DFT results

GGA-PBEsol run on tetragonal Ba4Sr2AlGaO2 (I4/mmm, #139) (remark: doubtful: the cell and its end members may not have kept one structure) finished: energy of mixing from Ba2SrAlO and Ba2SrGaO in the P4/mmm structure = 0.204 meV/atom